First-principles data

Crystal  Space group  System  Method  Remark  Result
a-In–Ga–Zn–O with cation ratio In:Ga:Zn = 1:1:2  -  Ga atom (with a share of the trapped electrons; neighbours O at 1.86, 1.89 and 1.94 Å; nearest metal Ga at 2.48 Å; 1.39 Å from the defect) at an O vacancy with one H 2.1 Å away (charge -1; as H on metal; the missing O was bonded to 2 Ga and 1 Zn; the metals nearest to the vacant site are Ga at 1.4 Å, Ga at 1.4 Å, Zn at 2.1 Å, In at 3.1 Å and Zn at 3.1 Å)  LAK on r2SCAN geometries  such values missed their lab check; a learned potential made the glass; metals trap two of the electrons, and in HSE06 such forms are almost never as stable as charge +1  quadrupole coupling C_Q of ⁷¹Ga -21.5 MHz; field-gradient asymmetry η 0.28
α-alumina  R-3c  carbon-for-oxygen substitution neighboring a gallium-for-aluminum substitution, charge -1, spin 1/2, about C1 symmetry, nucleus: C with 1 Ga at 1.86 Å and 3 Al at 1.89 to 1.98 Å, part of the defect and with the most spin  HSE06 hybrid DFT  -  principal ¹³C hyperfine value (smallest in size) -26.9 MHz; principal ¹³C hyperfine value (middle in size) -27.3 MHz; principal ¹³C hyperfine value (largest in size) 170 MHz; core-polarization part of the isotropic ¹³C hyperfine coupling -73.2 MHz
Al3YN4  Cm  rhenium-for-yttrium substitution, ordered phase of the alloy  r2SCAN meta-GGA  -  distance from the Re atom to its nearest neighbour, N (charge +4) 1.81 Å; displacement of the Re atom from the lattice site (charge +4) 0.04 Å; distance from the Re atom to its nearest neighbour, N (charge +3) 1.85 Å; displacement of the Re atom from the lattice site (charge +3) 0.02 Å; distance from the Re atom to its nearest neighbour, N (charge +2) 1.92 Å; displacement of the Re atom from the lattice site (charge +2) 0.10 Å
reactant adduct of the vapor-phase abstraction step MoCl4 + GeH3 → MoCl3 + GeH3Cl  -  quartet spin state  ωB97X-D3(BJ)  -  entropy at 298 K and 1 bar relative to the separated reactants -149.7 J/(mol K); Mo-Ge distance (additional bond between the two reactants) 2.78 Å; Mo-Ge Mayer bond order (additional bond between the two reactants) 0.47; total Hirshfeld charge on the first reactant's atoms -0.12 e; net spin population on the first reactant's atoms 2.49
single Pt adatom on Ge(100)-(2×1):H (1 H per Ge dimer atom)  -  -  r2SCAN+rVV10  a lower site may have been missed  distance to the nearest Ge atom (at the easiest hop's saddle) 2.50 Å; height above the clean surface's outermost atom (at the easiest hop's saddle) -1.17 Å; Bader charge (at the easiest hop's saddle) -0.74 e; magnitude of its Hirshfeld spin moment (at the easiest hop's saddle) 0.00 μB
α-quartz GeO2  P3121  Y on Ge's site next to Y on Ge's site, charge -1, spin 1/2, about C1 symmetry, nucleus: Ge with 5 O at 1.78 to 1.93 Å, 1.81 Å from the atom with the most spin  HSE06 hybrid DFT  this charge is never the stable one; the isotropic part lacks core polarization  isotropic ⁷³Ge hyperfine coupling a 23.7 MHz; axial ⁷³Ge hyperfine coupling b (A∥ = a + 2b) 0.33 MHz
InN (P63mc) with S on 6.25% of the N sites (2.0×10²¹ cm⁻³)  -  periodic array of neutral dopants, at the undoped r2SCAN lattice, site symmetry 3m  r2SCAN meta-GGA  not checked against measurements  mean nearest-neighbor distance of S 2.451 Å; shortest nearest-neighbor distance of S 2.435 Å; longest nearest-neighbor distance of S 2.500 Å; displacement of S from the lattice site 0.11 Å; mean nearest-neighbor distance of the replaced atom in the undoped host 2.163 Å
a-HfO2 (6.7 OH/nm²)  -  C atom (bonded to 2 H, and to O and 2 Hf of the surface) of intact adsorbed CH2, θ = 0.84 nm⁻²  r2SCAN+rVV10  one small patch, and a learned potential made the glass; at best metastable, as a reacted form is lower; a bond of the surface opens  shortest bond length C-H 1.10 Å; longest bond length C-H 1.11 Å; bond length C-O (to the surface) 1.44 Å; shortest bond length C-Hf (to the surface) 2.35 Å; longest bond length C-Hf (to the surface) 2.54 Å; height above the adsorbate-free surface's top heavy atom -2.0 Å
anion dissociation (SbH2(NiPr2)⁻ → SbH(NiPr2)⁻ + H, gas phase)  -  -  ωB97M-V//ωB97X-D3(BJ)  not checked against measurements; the ion is at best metastable  dissociation energy at 0 K 1.21 eV
α-cristobalite SiO2(101) surface with a single-silanol density of 4.9 nm⁻²  -  reaction O-SiMe3* + Zr(NMe2)4 → O-Zr(NMe2)3* + SiMe3(NMe2) (inhibitor's displacement; following O-H* + SiMe3(NMe2) → O-SiMe3* + HNMe2; the grafted Si is bonded to one O of the surface), A = 1.63 nm² per surface cell  RPBE//r2SCAN+rVV10  not checked against measurements; a barrierless path may exist; other bonds change too; the saddle may be that of another motion  reverse barrier (from the adsorbed products) 2.39 eV
hydroxylated tetragonal SrTiO3(001), SrO-ended, with 3.3 OH that bridge two Sr and 3.3 lattice OH per nm²  -  band of the bend of OH bonded to two Sr (mixed with the Ti-O stretch of OH bonded to two Sr and Ti; skeletal bend at OH bonded to two Sr and Ti; 5 modes per cell), in-plane cell area of 1.2 nm²  rev-vdW-DF2  not checked against measurements; the real surface's full reconstruction is left out  infrared intensity (per cell, field normal to the surface) 0.0 km/mol
hydroxylated wurtzite ZnO(0001), with 5.6 bridging OH per nm²  -  surface O atom (bonded to 3 Zn, and to Sn of the adsorbate; level with the adsorbate-free surface's top heavy atom) beside the adsorbed product of the step O-H* + SnMe4 → O-SnMe3* + CH4, coverage 0.92 per nm²  HSE06 ΔSCF on r2SCAN+rVV10 geometries  its lab check passed, but had no case like this; the slab has an unscreened polarization field; the slab's own field lowers the top's lines by roughly 0.2 eV against the substrate's; the product may have lower forms  core-level O 1s binding energy (from the vacuum level of the adsorbate-free surface, calibrated to one measured line) 533.24 eV; core-level O 1s binding-energy shift (relative to the substrate's own line) 0.13 eV
boron outdiffusion at the tungsten (110) surface  -  1.8 × 10¹⁴ B atoms/cm², migration from the most favorable site 2.15–4.3 Å deep to the most favorable one no deeper than 2.15 Å  RPBE + harmonic transition-state theory on rescaled rev-vdW-DF2 geometries and vibrations  not checked against measurements  log10 of the rate constant in s⁻¹ (200 °C) -4.5; log10 of the rate constant in s⁻¹ (300 °C) -1.4; log10 of the rate constant in s⁻¹ (400 °C) 0.8
near-interfacial (V_O + H) defect in the a-Al2O3/bixbyite In2O3(001) heterostructure  -  0.0 Å into the a-Al2O3 from interface 2  TASK  one site in one model; shallow levels aren't counted; the passivant doesn't stay bonded at the defect; includes a wider rearrangement of the stack; its depth differs with its charge  stable charge with the Fermi level at the VBM of bixbyite In2O3 3 e; stable charge with the Fermi level at the CBM of bixbyite In2O3 1 e
phosphosilicate glass with one P to eight Si (modelled as Si32P4O74)  -  reaction P-O + H2S → P-SH + H-O of one molecule with one P-O bond, at one 1.59 Å bond picked for a low transition state and for a low product, with the attacked P bonded to 4 O, and the leaving O to 1 P and 1 Si at an angle of 136° to the bond, with the molecule beside it, before it reacts  r2SCAN+rVV10  the glass is a bond-switching model  Bader charge of the attacked P 3.76 e; Bader charge of the leaving O -1.60 e; Bader charge of the molecule's S 0.05 e; Bader charge of the transferred H 0.00 e
a-In–Ga–Zn–O with cation ratio In:Ga:Zn = 4:1:1  -  O atom (of a hydroxyl; neighbours Ga at 2.21 Å (which has 5 O), In at 2.22 Å (5 O), In at 2.32 Å (5 O); H at 0.979 Å; 0.98 Å from the defect) at an O vacancy holding two H (charge +2; as one H on metal and a hydroxyl; the missing O was bonded to 3 In; nearest metals In at 2.1 Å, In at 2.1 Å, In at 2.2 Å, In at 3.0 Å and In at 3.5 Å)  LAK ΔSCF on r2SCAN geometries  a learned potential made the glass; the structure isn't a minimum in HSE06; without the cell's charged background, about 0.2 eV higher per unit of positive charge  core-level O 1s binding-energy shift (relative to its element's mean in the defect-free film) 2.18 eV
reaction Ru(C2H5)Cp(CO)2* → Ru(C2H5)Cp(CO)* + CO* on Ru(10-15) precovered with 8.9 O per nm²  -  in-plane cell area 1.69 nm²  harmonic transition-state theory on r2SCAN+rVV10//rev-vdW-DF2  the same calculation in rev-vdW-DF2 missed its lab check on clean surfaces' barriers; the layer rearranges into a higher form than its reference, and a lower one may exist; the layer has a lower arrangement that the search missed; the barrier may be too high, as the path starts above the reactants' lowest state; the search may have missed a lower arrangement of the layer; may be too fast, as any rise to the separated fragments isn't counted  log10 of the forward rate constant in s⁻¹ (200 °C) 3.4; log10 of the forward rate constant in s⁻¹ (300 °C) 5.1; log10 of the forward rate constant in s⁻¹ (400 °C) 6.2
the reaction Rh(EtCp)(chd)* → Rh(cyclo[C(CHCH3)CHCHCHCH])(chd)* + H* on Rh(111) precovered with 1.3 (EtCp) per nm²  -  1.57 nm² cell, chd: 1,3-cyclohexadiene  r2SCAN+rVV10//rev-vdW-DF2  the same calculation in rev-vdW-DF2 missed its lab check on clean surfaces' barriers; any barrier to entering the layer is left out; the slab's lower magnetic state isn't used  energy of the transition state relative to the gas-phase reactant -1.17 eV
amorphous Si3N4 terminated with 4.3 F atoms and 4.3 NH groups per nm²  -  etch step ClF3(g) → ClF2 (on a further N) + F (on the site's own Si), with none of the surface's bonds parted (the first reaction of ClF3 near the Si-N back bond of (*N)SiF3; once the site has reacted with 2 HF), r(Si–F) 1.57, 1.58 and 1.58 Å, r(Si–N) 1.67 Å in the initial state, 1.16 nm² cell  transition-state theory on RPBE//r2SCAN+rVV10  r2SCAN+rVV10 missed its lab check on barriers; another bond may react more easily; its edge-sharing tetrahedra may be unusually reactive; one patch of a glass that a learned potential made; one site of one small amorphous model; the surface is metastable, as it has a lower form  log10 of the rate constant of crossing the barrier in s⁻¹ (from the adsorbed state, 25 °C) 10.0; log10 of the rate constant of crossing the barrier in s⁻¹ (from the adsorbed state, 250 °C) 10.9; log10 of the rate constant of crossing the barrier in s⁻¹ (from the adsorbed state, 600 °C) 11.4
Si-terminated IrSi(011) slab with one Nb atom substituted for Si in its uppermost atomic plane  -  axis convention b < a < c  r2SCAN+rVV10 on rescaled rev-vdW-DF2 geometries  the same calculation in rev-vdW-DF2 missed its lab check on pure metals; reference state: a whole plane shifted sideways, so it may depend on the slab's size  segregation energy (from the like site 4.5 Å deep, negative if this site is favored) 0.13 eV
Ir(cyclo[CH2CH2CHCHCH2CHCHCH])(EtCp)* on Ir(100)  -  -  rev-vdW-DF2  an adsorbate's ring lies on the surface, and has nearly left its metal  net Bader charge on the adsorbate -0.10 e; work function change on adsorption (one adsorbate per 1.86 nm²) -1.23 eV; highest harmonic wavenumber of the adsorbate 3035 cm-1
gaseous Ru(SiHCl2)F4  -  -  ωB97M-V//ωB97X-D3(BJ)  a species has a lower, rearranged form  ground-state spin multiplicity 4
hydroxylated anatase TiO2(001), with 4.7 terminal OH per nm²  -  Cl atom (bonded to Si, and to Ti of the surface; one of 2 alike) of intact adsorbed SiCl4, coverage 0.78 per nm²  HSE06 ΔSCF on r2SCAN+rVV10 geometries  not checked against measurements; the real surface's full reconstruction is left out  core-level Cl 2p3/2 binding-energy shift (relative to Cl bonded to Si in gaseous SiCl4) -1.94 eV
CH3O on Br/Mo(321) at an Br precoverage of 6.3 atoms/nm²  -  in-plane cell area 1.11 nm²  r2SCAN+rVV10//rev-vdW-DF2  the same calculation in rev-vdW-DF2 missed its lab check on clean surfaces  formation energy (against CH4(g), H2O(g) and H2(g)) -0.37 eV; change in adsorption energy from the clean surface (positive if weaker) 0.51 eV
bromine-passivated Si(100)-2×1 surface with one bromine atom on each dimer atom  -  etch step (*Si)2SiBr2 + F2(g) → (*Si)SiBr2F + *SiF (F2 breaking the Si-Si back bond; once the site has reacted with 1 Br2), simulation cell of 1.18 nm²  HSE06-D3(BJ)//r2SCAN+rVV10  not checked against measurements; includes the strain of a crowded layer; one ligand starts as a bridge to another atom; other bonds change too  reaction energy (from the separated reactants to the product) -7.89 eV
Dy2O3  Ia-3  Zn on Dy's site, on the 8a site with 6 O neighbours at a mean 2.28 Å  HSE06 hybrid DFT  this charge state isn't settled  distance from the Zn atom to its nearest neighbour, O (charge +1) 1.98 Å; displacement of the Zn atom from the lattice site (charge +1) 0.45 Å; distance from the Zn atom to its nearest neighbour, O (charge -1) 2.20 Å; displacement of the Zn atom from the lattice site (charge -1) 0.05 Å
amorphous ternary oxide containing gallium and zinc in a mole ratio of 1 to 2  -  O atom (neighbours Ga at 1.87 Å (which has 4 O), Zn at 1.93 Å (4 O), Zn at 2.00 Å (5 O), Zn at 2.01 Å (4 O)), quenched structure 2, no defects, broadening of 1 eV, energy axis shifted so the ZnO peak matches experiment  r2SCAN with a full core hole  such values missed their lab check; a learned potential made the glass  onset of the O K-edge absorption (where the cross-section reaches 0.25 Mb) 532.97 eV; centroid of the O K-edge absorption (over 528 to 548 eV) 538.86 eV; peak energy of the O K-edge absorption (1st of 2 peaks) 534.8 eV; peak energy of the O K-edge absorption (2nd of 2 peaks) 537.5 eV
diamond (carbon)  -  substitutional nitrogen atom neighboring a substitutional oxygen atom, q = 0, S = 1/2, approximate Cs symmetry  DD-PBE0 on HSE06 geometries  -  net spin on all the C atoms 0.89 electrons; net spin on all the N atoms 0.01 electrons; net spin on all the O atoms 0.10 electrons
gas-phase reaction of MoBr4 with CH3OH giving the oxidative-addition product MoH(CH3O)Br4  -  -  PW6B95-D3(BJ)//ωB97X-D3(BJ)  the same calculation in ωB97M-V missed its lab check on activation energies; spin-contaminated  activation enthalpy at 298 K (from separated reactants, singlet path) 185.6 kJ/mol
outward diffusion of O at the Mo/Si-terminated tetragonal MoSi2(110) surface  -  1.9 O atoms/nm², from its most stable site up to 2.15 Å deep to that on the surface  r2SCAN+rVV10 + harmonic transition-state theory on rescaled rev-vdW-DF2 geometries and vibrations  not checked against measurements; a host atom moved far off its site; almost no barrier, so only a formal rate  log10 of the rate constant in s⁻¹ (200 °C) 13.0; log10 of the rate constant in s⁻¹ (300 °C) 13.0; log10 of the rate constant in s⁻¹ (400 °C) 13.0
amorphous In-Ga-Zn oxide (In:Ga:Zn = 3:1:1)  -  In atom (bonded to 6 O; 3.73 Å from the defect) at an O vacancy holding one H (charge +1; as H on metal; the missing O was bonded to 4 In; nearest metals In at 2.1 Å, In at 2.2 Å, In at 2.6 Å, In at 2.6 Å and In at 3.7 Å)  LAK on r2SCAN geometries  such values missed their lab check, which had only other elements; a learned potential made the glass  quadrupole coupling C_Q of ¹¹⁵In 160 MHz
free-standing single-layer hexagonal BN  -  one impact of a neutral 25 eV H atom, normal incidence, aimed 0.1 Å from the highest B atom, on a line passing 0.10 Å from an B at the top and 1.38 Å from an N at the top, slab at 0 K, depths below the host's highest atom, negative above it  r2SCAN molecular dynamics  one trajectory, not a mean  distance from the projectile to its nearest atom (at 5.7 fs) 1.60 Å; distance from the projectile to its nearest atom (at 6.7 fs) 2.19 Å; distance from the projectile to its nearest atom (at 7.8 fs) 2.71 Å